Simulation summary

Compound	Theory	D_calc [g/cc]	Energy relative to the most stable decomposition products [meV per atom]	E_coh [eV atom⁻¹]	experiment
high-pressure cubic PdF2	r2SCAN meta-GGA	6.33	-113	3.37	PdF2 (phase not stated): cohesive energy 3.46 eV per atom (heats of formation); PdF2 (tetragonal, P42/mnm): density 5.76 g/cm³ (298 K)